Simulation summary

Q: What does PBEsol give for Ru substituting for Ir in Ba3Ir4Ge4 (I-42m) (1 in 12)?
A: The density of states N(E) averaged over approximately EF ± 0.4 eV is 0.554 states/eV per atom.

Task: estimate the vdW-DF-cx result for neutral V_Pd in tetragonal CaPdAlSi2 (I-4m2, #119) (calculated in a cell of 45 atoms).
Answer: density of states N(E) averaged over approximately EF ± 0.4 eV 0.221 states/eV per atom

Q: What does r2SCAN give for the (001) tetragonal Ta2Mo5 surface (I4/mmm, #139) (t_film = 11.1 Å)?
A: The density of states N(E) averaged over approximately EF ± 0.2 eV is 1.369 states/eV per atom.

Task: estimate the MACE-MPA-0 (machine-learned potential) result for the (11-20) rhombohedral RuIrNi2Al4 surface (R-3m, #166) (t_film = 6.2 Å).
Answer: specific surface energy 1.7 J/m2

Q: What does HSE06 give for triclinic In4SiGeS10 (P1, #1)?
A: The ΔE_mix vs. P1 In2GeS5 and P1 In2SiS5 is 0.048 meV/atom.

Task: estimate the BEEF-vdW result for orthorhombic Ba4SbS2 (Cmcm, #63).
Answer: density of states N(E) averaged over approximately EF ± 0.4 eV 0.568 states/eV per atom

Task: estimate the r2SCAN result for neutral H_i in rhombohedral Ag3TiF7 (R3m, #160) (calculated in a cell of 33 atoms).
Answer: computed maximum gap around the Fermi energy 1.738 eV and computed electronic gap between occupied and empty levels 0.000 eV

Task: estimate the r2SCAN result for the (0001) rhombohedral Pt3AuSb8 surface (R-3, #148) (t_film = 3.8 Å).
Answer: mean nearest-neighbour distance 2.799 Å, slab thickness between the outermost nuclei 1.874 Å and smallest interatomic separation 2.776 Å

Task: estimate the PBEsol result for the (101) tetragonal Ti4CrGe3 surface (I4/mcm, #140) (t_film = 11.0 Å) (remark: doubtful).
Answer: density of states N(E) averaged over approximately EF ± 0.2 eV 0.984 states/eV per atom, spin polarisation near the Fermi level -0.59 % and largest local spin magnetic moment μ_spin 1.460 Bohr magnetons

Q: What does LDA give for orthorhombic CaSn2Bi2 (Cmcm, #63)?
A: The density of states N(E) averaged over approximately EF ± 0.4 eV is 0.437 states/eV per atom.

Q: What does PBEsol give for Ni_Pt in trigonal Zr3Pt2AuAl3 (P31m, #157) (1-in-6 replacement)?
A: The density of states N(E) averaged over approximately EF ± 0.4 eV is 0.538 states/eV per atom.

Task: estimate the optPBE-vdW result for neutral Li_i in monoclinic MgVO2 (C2/m, #12) (calculated in a cell of 32 atoms) (remark: doubtful).
Answer: net μ_spin per cell 0.270 Bohr magnetons and largest local spin magnetic moment μ_spin 2.209 Bohr magnetons

Task: estimate the r2SCAN result for rhombohedral SrCaIr3Rh (R3m, #160).
Answer: density of states N(E) averaged over approximately EF ± 0.4 eV 0.903 states/eV per atom and ΔE_mix vs. R-3m Sr2Ir3Rh and R-3m Ca2Ir3Rh 11.70 meV/atom

Task: estimate the HSEsol result for neutral V_Au in orthorhombic Pd5Au2Ag (Pbam, #55) (calculated in a cell of 32 atoms).
Answer: density of states N(E) averaged over approximately EF ± 0.4 eV 0.607 states/eV per atom

Task: estimate the PBEsol result for the (11-20) rhombohedral SrAu6Ge surface (R-3m, #166) (t_film = 10.3 Å).
Answer: specific surface energy 0.9 J/m2

Task: estimate the HSE06 result for orthorhombic Hf2ZrZnP (Cmc21, #36).
Answer: density of states N(E) averaged over approximately EF ± 0.4 eV 0.538 states/eV per atom

Q: What does HISS give for monoclinic AcAlS3 (C2/m, #12)?
A: The computed maximum gap around the Fermi energy is 3.230 eV and the computed electronic gap between occupied and empty levels is 3.230 eV.

Q: What does r²SCAN+SOC give for Ti_Ta in tetragonal TaIrCoAl (P4mm, #99) (1-in-8 replacement)?
A: The density of states N(E) averaged over approximately EF ± 0.4 eV is 0.615 states/eV per atom.

Q: What does r²SCAN+rVV10 give for monoclinic CoAlCl6 (C2, #5) (remark: doubtful)?
A: The hole conductivity effective mass (directional harmonic mean) is 3.807 m₀.

Task: estimate the MS-PBEl result for a (001) thin film of Sc2Ti2CBi2 (≈15-Å-thick layer, indices in the ordered crystal's lattice basis).
Answer: density of states N(E) averaged over approximately EF ± 0.2 eV 0.674 states/eV per atom

Q: What does PET-OMAD-S (machine-learned potential) give for orthorhombic MgPd6Zn5 (Cmmm, #65)?
A: The mean atomic volume is 14 Å³ per atom.

Q: What does HSE06 give for the (110) tetragonal NbW4Mo5 surface (P4/mmm, #123) (t_film = 8.9 Å) (remark: doubtful: it includes the strain energy of another functional's geometry)?
A: The specific surface energy is 3.4 J/m2.

Q: What does r²SCAN+SOC give for the (100) tetragonal YPd2Si2 surface (I4/mmm, #139) (t_film = 6.1 Å)?
A: The specific surface energy is 1.7 J/m2.

Task: estimate the LDA result for As_Se (next to 1 Bi and 2 Sb) in monoclinic Bi3Sb3Se2Te7 (Cm, #8) (1-in-6 replacement).
Answer: computed maximum gap around the Fermi energy 0.252 eV and computed electronic gap between occupied and empty levels 0.000 eV

Q: What does r²SCAN+D3(BJ) give for the (001) monoclinic CsTeSe3 surface (P21/c, #14) (t_film = 19.6 Å)?
A: The E_vac − E_VBM is 3.9 eV.

Task: estimate the vdW-DF-C09 result for CuGa3As2Se2 (P-4m2).
Answer: computed electronic gap between occupied and empty levels 0.000 eV

Q: What does HSE06 give for the (100) tetragonal SrCo2PAs surface (I4mm, #107) (t_film = 3.8 Å) (remark: doubtful)?
A: The electron work function is 4.4 eV.

Task: estimate the r2SCAN result for neutral Ti_Ir in cubic ScTiIrNi (F-43m, #216) (calculated in a cell of 32 atoms).
Answer: average outward relaxation of the first-neighbor shell around the defect 0.041 Å and maximum atomic displacement in the host lattice 0.048 Å

Q: What does r2SCAN give for a neutral Hf vacancy in ScHf2Co4Si4 (C2/m) (33-atom cell)?
A: The average outward relaxation of the first-neighbor shell around the defect is -0.045 Å and the maximum atomic displacement in the host lattice is 0.196 Å.

Q: What does r2SCAN give for the (11-20) surface of Pt2Zn4AlSi (P-6m2) (10.4 Å film)?
A: The specific surface energy is 1.3 J/m2.

Q: What does rMS-RPBEl give for the (110) tetragonal Nb8In surface (I4/mmm, #139) (t_film = 20.8 Å)?
A: The computed bandgap energy is 0.0 eV.

Task: estimate the r2SCAN result for a (100) thin film of CaMgSb2 (~9 Å slab cut parallel to {100} of the tetragonal parent structure, with Li occupying the outermost Mg sites).
Answer: electron work function 3.9 eV